Simulation summary

2H-AlN, lithium–hydrogen defect pair (Li_Al–Hᵢ), charge 0, spin 1/2, about Cs symmetry, nucleus: Al with 4 N at 1.87 to 1.93 Å and 1 Li at 2.62 Å, 1.93 Å from the atom with the most spin by r2SCAN on HSE06 geometries (remark: the isotropic part lacks core polarization) → ²⁷Al Fermi contact coupling A_iso -22.8 MHz, axial part b of the aluminum-27 hyperfine interaction (A∥ = A_iso + 2b) 1.23 MHz
alpha-Al₂O₃, calcium–hafnium defect pair (Ca_Al–Hf_Al), charge +2, spin 1, about C1 symmetry, nucleus: Al with 6 O at 1.79 to 2.16 Å, 5.86 Å from the atom with the most spin by PBEsol on HSE06 geometries (remark: the isotropic part lacks core polarization) → ²⁷Al Fermi contact coupling A_iso -6.98 MHz, axial part b of the aluminum-27 hyperfine interaction (A∥ = A_iso + 2b) 0.09 MHz